According to r²SCAN+rVV10, C8H3Cl3N2O2 in P-1 has a mean electron effective mass of 4.20 electron masses.

According to r2SCAN meta-GGA, Ca2Zn7F18 in P-1 has a mean electron effective mass of 0.51 electron masses.

According to r²SCAN+rVV10, indium(II) sulfide in R-3m has a mean electron effective mass of 0.18 electron masses. In the lab, InS (orthorhombic, Pnnm) shows an electron mass of 0.4 m_e.

According to r²SCAN+U+rVV10, CdMnCl6 in R-3m has a mean electron effective mass of 6.90 electron masses.

At the r2SCAN meta-GGA level, NaHSe2 in P1 shows a mean electron effective mass of 0.37 electron masses.

According to r2SCAN meta-GGA, Sr2CuRh3O8 in Cm has a mean electron effective mass of 15.00 electron masses.

According to r2SCAN meta-GGA, La6BO6N3 in Cmcm has a mean electron effective mass of 0.74 electron masses.

According to r2SCAN meta-GGA, KTlGeF6 in P312 has a mean electron effective mass of 0.74 electron masses.